Crystal, Space group, Case, Method, Remark, Result
Cu3Al, Pmmn, "substrate-free layer, 1.47 nm thick, parallel to the (100) plane, a shorter than b, 7 atomic layers, 300 K, current along [010]", DFT (r2SCAN), not checked against measurements, ballistic conductance per width (Fermi level shifted by -0.2 eV) 16.4 G₀/nm; ballistic conductance per width (Fermi level shifted by -0.1 eV) 16.3 G₀/nm; ballistic conductance per width (Fermi level shifted by +0.1 eV) 18.0 G₀/nm; ballistic conductance per width (Fermi level shifted by +0.2 eV) 18.5 G₀/nm
amorphous Ga-Zn-O with Ga:Zn = 1:1, -, "O atom (bonded to 4 Zn; 2.98 Å from the defect) at an O vacancy holding one H (charge +1; as H on metal; the missing O was bonded to 1 Ga and 3 Zn; nearest metals Ga at 1.9 Å, Zn at 2.1 Å, Zn at 2.7 Å, Ga at 2.8 Å and Zn at 3.1 Å)", LAK on r2SCAN geometries, such values missed their lab check; a learned potential made the glass, quadrupole coupling C_Q of ¹⁷O 2.28 MHz
"hydroxylated monoclinic HfO2(-111), with 2.3 terminal OH and 2.3 bridging OH per nm²", -, "band of the bend of CH bonded to two C and Ru (the 5th highest in wavenumber of 6 such; 2 modes per cell) at the reacting site after the step O-H* + RuCp2 → O-Ru(C5H5)* + CpH, 1.3 nm² cell", r2SCAN+rVV10, such values missed their lab check in r2SCAN+rVV10; the product may have lower forms, harmonic wavenumber (intensity-weighted mean) 925 cm-1
a-InGaZnO (In:Ga:Zn = 3:2:1), -, "O atom (bonded to 2 Ga; 2.87 Å from the defect) at an O vacancy holding one H (charge -1; as H on metal; the missing O was bonded to 2 In, 1 Ga and 1 Zn; nearest metals Ga at 2.1 Å, In at 2.1 Å, Zn at 2.5 Å, In at 2.5 Å and In at 3.6 Å)", DFT (r2SCAN), "not checked against measurements; a learned potential made the glass; metals trap two of the electrons, and in HSE06 such forms are almost never as stable as charge +1; includes a lasting rearrangement of the glass; without the cell's charged background, about 0.2 eV higher per unit of positive charge; with the core hole its sign may differ", initial-state O 1s binding-energy shift (relative to its element's mean in the defect-free film) -0.20 eV; initial-state O 1s binding-energy shift (relative to the same atom without the defect) -0.19 eV
SiMe3(OMe) adsorbed on bare monoclinic ZrO2(-111), -, "coverage 0.75 per nm², reacted: split into SiC3H9 (on O) and CH3O (on Zr), 1 Si-O bond opened", r2SCAN+rVV10, not checked against measurements; other products may be lower, reactive adsorption energy from the gas (negative if exothermic) -2.27 eV
"EtSH adsorbed on Ge(110), with one H on each top Ge atom", -, associative (non-dissociative) adsorption at 0.74 nm⁻², r2SCAN+rVV10, -, shortest nonbonded distance from adsorbate H to surface Ge 3.01 Å
dysprosium sesquioxide, Ia-3, Au interstitial defect (Au_i), DFT (r2SCAN), this charge state isn't settled, "distance from the Au atom to its nearest neighbour, O (charge -2) 2.49 Å"
amorphous In-Zn oxide (In:Zn = 1:3), -, "O atom (bonded to 1 In and 2 Zn; to 1 In and 3 Zn without the defect; 2.95 Å from the defect) at an O vacancy with one H 3.5 Å away (charge -1; as H on metal; the missing O was bonded to 1 In and 3 Zn; the metals nearest to the vacant site are Zn at 1.5 Å, Zn at 2.0 Å, Zn at 2.1 Å, In at 2.1 Å and In at 3.5 Å)", DFT (r2SCAN), "not checked against measurements; a learned potential made the glass; it may ionize in a larger cell; metals trap two of the electrons, and in HSE06 such forms are almost never as stable as charge +1; without the cell's charged background, about 0.2 eV higher per unit of positive charge; with the core hole its sign may differ", initial-state O 1s binding-energy shift (relative to its element's mean in the defect-free film) -0.04 eV; initial-state O 1s binding-energy shift (relative to the same atom without the defect) -0.29 eV
molybdenum, Im-3m, "substrate-free layer, 4.91 nm thick, parallel to the (110) plane, number of atomic layers N = 22", RPBE on rescaled r2SCAN geometries, -, density of states at the Fermi level 0.660 states/(eV atom)
cubic Sc2O3, Ia-3, interstitial N, r2SCAN with HSE06 band edges, a lower state may be missing; a charge may not be stable; the host's gap may be too narrow, transition level above valence band (+2/+1) 1.86 eV; transition level below conduction band (+2/+1) 3.83 eV; transition level above valence band (+1/0) 1.99 eV; transition level below conduction band (+1/0) 3.70 eV
SiH3CH3* dissociation to SiH2CH3* + H* on the (111) face of Si-terminated NiSi2 carrying 5.2 CH3 per nm², -, lateral cell area: 1.15 nm², rev-vdW-DF2, not checked against measurements, reaction energy (each species adsorbed separately) -0.45 eV
polar orthorhombic (Pca21) ZrO2 with Sc on 3.12% of the cation sites and H on 1.56% of the anion sites, -, "stress-free, one quasi-random Zr31ScO63H cell, uniform polarization reversal with oxygen crossing the cation planes, through Pbcm", DFT (r2SCAN), not checked against measurements, "switching barrier 138.5 meV per formula unit; energy of the reversed state relative to the start, with the dopants left in place 0.0 meV per formula unit; spontaneous polarization (half the charge switched along c) 67.2 μC/cm²"